Simulation summary

r2SCAN+rVV10 predicts that the etch step (*Ge)2(*GeH)Ge• + Br2(g) → (*Ge)2(*GeH)GeBr + Br(g) (the dangling bond taking Br from Br2) on Ge(100)-(2×1), with one H on each dimer atom (1.28 nm² cell) (remark: this method missed its lab check on barriers; no saddle was found; other bonds change too; semilocal DFT tends to lower or remove radicals' barriers) has an overall energy barrier (largest increase from any state to a subsequent one, including desorption) of 1.22 eV.
PBEsol on HSE06 geometries predicts that W replacing Hf complexed with Ga replacing Hf in ordered Hf₀.₅Zr₀.₅O₂ (Pc) (polar orthorhombic phase, Hf and Zr in alternate (001) planes, charge 0, spin 1/2, about C1 symmetry, nucleus: Zr with 7 O at 2.06 to 2.27 Å, 3.39 Å from the atom with the most spin) has a spin-up minus spin-down electron count in the atom's Voronoi cell of 0.013 electrons.
r2SCAN+rVV10 gives a single Cl adatom on bare rutile TiO2(110) (remark: may depend on the cell and k-mesh; depends on the slab's thickness) a distance to the closest Ti atom at the energetically most favorable site of 2.21 Å, a h_ad at the global-minimum site (zero at the clean surface's outermost atom) of 1.27 Å, a q_Bader at the most stable adsorption site of -0.50 e and an unsigned Hirshfeld spin moment of the adatom in its ground-state adsorption site of 0.01 μB.
ωB97M-V/SMD//B3LYP-D4 with 12 explicit outer waters gives the aqueous deprotonation step [Co(C₁₀H₁₃N₂O₈)(H₂O)]⁻ → [Co(C₁₀H₁₂N₂O₈)(H₂O)]²⁻ + H⁺ (ligand, in any protonation state: ethylenediaminetetraacetate) (remark: this method missed its lab check; the method's mean absolute error on like measurements is 1.6 log units) an ionisation constant pKa at 25 °C of -0.1 and a ΔG°_rxn(25 °C) of -0.5 kJ/mol.
HSE06//r2SCAN+rVV10 predicts that initially bare Si0.5Ge0.5(100), with buckled dimers (p(2×2)), after adsorbing 13.1 H per nm² (1.23 nm² cell) (remark: a rebuilt layer, which a real surface needn't reach; one random arrangement of the alloy; r2SCAN+rVV10 missed its lab check on level shifts) has a valence band maximum of the slab's upper half relative to vacuum of -5.29 eV and a local LUMO energy in the slab's upper half (vacuum level as zero) of -3.28 eV.
rev-vdW-DF2 predicts that O2 adsorbed on Ir(111) precovered with 2.5 Me-amd per nm² (1.61 nm² cell, Me-amd: N,N'-dimethylacetamidinate) (remark: an adsorbed state may be short-lived) has a d(O_ads–Ir_surf), shortest of 1.99 Å and an adsorbate O–O bond length of 1.46 Å.
HSE predicts that S replacing N complexed with Cd replacing Ga in GaN (charge +1, spin 1/2, about C1 symmetry, nucleus: N with 3 Ga at 1.90 to 1.92 Å and 1 Cd at 2.10 Å, 3.63 Å from the atom with the most spin) has a ¹⁴N principal hyperfine coupling constant (smallest in magnitude) of -1.79 MHz, a principal component of A(¹⁴N) with the second-largest magnitude of -1.80 MHz, an A(¹⁴N) principal value (largest in magnitude) of 10.3 MHz and a core-polarization contribution to the ¹⁴N isotropic hyperfine coupling constant of -4.06 MHz.
HISS gives interstitial chlorine in amorphous gallium zinc oxide (Ga:Zn = 1:1) (E_F at the CBM, referenced to ½Cl₂) (remark: a learned potential made the glass; not checked against measurements) a SD of E_form over sites (charge state -1) of 0.61 eV.
r²SCAN predicts that interstitial oxygen in amorphous indium zinc oxide (In:Zn = 5:1) (at a site where it relaxes in charge state 0 to a peroxide ion, with O–In bonds of 2.19, 2.20 and 2.64 Å on one O and 2.13 and 2.29 Å on the other) (remark: a learned potential made the glass; not checked against measurements, and a related check on crystals missed; a single hole may be bound too weakly; one site in one model; includes a lasting rearrangement of the glass; a lower form of another sort isn't counted) has an E_CBM - E(0/-) of 0.16 eV and an E(0/-) - E_VBM of 0.78 eV.
r2SCAN with semicore states gives a Ga atom (bonded to 5 O at 1.83 to 2.18 Å) in In-Ga-Zn oxide (amorphous, 1:4:1 metal atomic ratio) (non-defective cell, melt-quench realization 7) (remark: such values missed their lab check; a learned potential made the glass) a quadrupole interaction constant C_Q of the ⁷¹Ga nucleus of -34.3 MHz.
r²SCAN predicts that a substitutional H on an O site in amorphous indium silicon oxide (In/Si = 14/1) (total charge +1, r(H–In)₁ = 1.82 Å, r(H–In)₂ = 2.10 Å, r(H···O) = 2.68 Å to the nearest O) (remark: a learned potential made the glass; this method's wavenumbers just missed their lab check) has a wavenumber of the stiffest harmonic H mode of 1415 cm^-1 and a q_Bader(H) of -0.42 e.
HSE06 on r2SCAN geometries gives an O atom (bonded to 3 In; 2.85 Å from the defect) at an O vacancy (charge +2; the missing O was bonded to 3 In and 1 Ga; nearest metals Ga at 2.0 Å, In at 2.3 Å, In at 2.4 Å, In at 2.9 Å and In at 3.5 Å) in In-Ga-Zn oxide (amorphous, 10:1:1 metal atomic ratio) (remark: such values missed their lab check; a learned potential made the glass; includes a lasting rearrangement of the glass) a ¹⁷O quadrupolar coupling constant C_Q of 5.88 MHz.
HSE gives N on O's site next to N on O's site in rutile GeO2 (P42/mnm) (charge 0, spin 1, about C2h symmetry, nucleus: Ge with 5 O at 1.88 to 1.89 Å and 1 N at 1.94 Å, 1.94 Å from the atom with the most spin, mean of 2 alike) (remark: the isotropic part lacks core polarization) a ⁷³Ge Fermi contact hyperfine interaction of 7.50 MHz and a ⁷³Ge axial hyperfine parameter b (defined by A∥ = a + 2b) of 0.22 MHz.
DD-r2SCAN gives Mo on Ga's site in β-Ga2O3 (C2/m) (on the Ga site with 6 O neighbours at a mean 2.00 Å, net spin 2 μB at charge +1 and 3 μB at charge 0) (remark: the host also self-traps holes; such values missed their lab check) a luminescence band width at 0 K for capture of a hole by the defect with charge 0 of 0.57 eV.
HSE06 on r2SCAN geometries gives N_As at the Ga core of the 90° Shockley partial dislocation in AsGa (F-43m) (Burgers vector 1/6⟨112⟩, line along ⟨110⟩, glide plane (111), core structure: glide set, with the double-period reconstruction, one defect per 16.0 Å of line) (remark: the same calculation in r2SCAN missed its lab check in Si) a segregation energy to the dislocation with E_F at VBM + 0.45 eV, sign chosen so that positive means attraction of 0.65 eV and a segregation energy to the dislocation with E_F at VBM + 1.19 eV, sign chosen so that positive means attraction of 0.62 eV.
HISS predicts that an O vacancy holding one H in amorphous In-Hf-Zn oxide (In:Hf:Zn = 3:1:2) (Fermi level at the conduction band minimum, against ½O2 and ½H2) (remark: a learned potential made the glass; not checked against measurements; some of its traps are shallow in r2SCAN, and may ionise in a larger cell; at some sites another trap is over 1 eV lower) has a SD of E_form over sites (charge state -1) of 0.91 eV.
RPBE + dilute-defect thermodynamics predicts that a single additional La atom in Al₂La (Fd-3m) (occupying an Al site after displacing its Al atom) (remark: not checked against measurements) has a low-T effective defect formation energy, E_f^eff, for the on-stoichiometry crystal of 4.06 eV.
LAK on r2SCAN geometries predicts that an O atom (bonded to 1 In, 1 Ga and 1 Zn at 1.84 to 2.07 Å) in In-Ga-Zn oxide (amorphous, 2:3:1 metal atomic ratio) (non-defective cell, melt-quench realization 8) (remark: such values missed their lab check; a learned potential made the glass) has a ¹⁷O quadrupolar coupling constant C_Q of 5.26 MHz.
LDA on rescaled PBEsol geometries gives the (320) surface of WSi2 (C11b structure, unreconstructed, vicinal to (110)) (remark: not checked against measurements) a surface energy σ of 2.77 J/m².
r²SCAN gives an O atom (bonded to 2 Ga and 2 Zn; to 2 Ga and 1 Zn without the defect; 2.35 Å from the defect) at an O vacancy with one H 2.4 Å away (charge -1; as H on metal; the missing O was bonded to 3 Ga; the metals nearest to the vacant site are Ga at 1.4 Å, Zn at 2.0 Å, Ga at 2.3 Å, Zn at 3.0 Å and Ga at 3.2 Å) in amorphous In-Ga-Zn oxide (In:Ga:Zn = 1:2:1) (remark: not checked against measurements; a learned potential made the glass; metals trap two of the electrons, and in HSE06 such forms are almost never as stable as charge +1; without the cell's charged background, about 0.2 eV higher per unit of positive charge; with the core hole its sign may differ) an initial-state oxygen 1s core-electron binding energy minus its mean value in the film without defects of -0.31 eV and an initial-state O 1s core-level shift (CLS) from the same atom's binding energy in the pristine structure of -0.42 eV.
HSE predicts that interstitial O in amorphous Ga-Zn oxide (Ga:Zn = 2:1) (Fermi level at the conduction band minimum, against ½O2) (remark: a learned potential made the glass; not checked against measurements, and a related check on crystals missed) has a SD of E_form over sites (charge state 0) of 0.17 eV and a SD of E_form over sites (charge state -2) of 0.42 eV.
harmonic transition-state theory on RPBE//rev-vdW-DF2 predicts that the reaction AlI3* → AlI2* + I* on Al/Ir-terminated IrAl(110) precovered with 3.9 Al per nm² (1.02 nm² cell) (remark: it may split as it lands; may be too fast, as any rise to the separated fragments isn't counted) has a log10 of the forward rate constant in s⁻¹ at 200 °C of 12.2, a log10 of the forward rate constant in s⁻¹ at 300 °C of 12.2 and a log10 of the forward rate constant in s⁻¹ at 400 °C of 12.3.
r²SCAN predicts that interstitial Fe in 4H-SiC (P63mc) (4H polytype, charge -2) (remark: such values missed their lab check) has a C 1s binding energy shift from the defect-free crystal in the initial-state approximation, for one atom 2.0 Å from the defect centre (lower value of 2 site types at this distance) of -0.76 eV, a C 1s BE(defective) − BE(pristine), initial state only, 3-atom mean for the higher-valued of 2 kinds of site at 2.0 Å from the defect centre of -0.70 eV and a ΔE_B(C 1s) relative to the perfect crystal (initial state, mean of 5 atoms 3.6 Å from the defect centre) of -0.71 eV.
TASK predicts that a Si vacancy near the interface of nitrided SiO2 on the polar faces of 4H-SiC (6.4 Å into the 4H-SiC from interface 2, the C face, (000-1), of 4H-SiC against nitrided SiO2, at a site bonded to 4 C) (remark: one site in one model; the defect moves or rebonds away from this site; the same calculation in HSE06 missed its lab check) has a U_eff (q = +1) of 0.82 eV, a U_eff (q = 0) of -0.95 eV and a U_eff (q = -1) of 0.99 eV.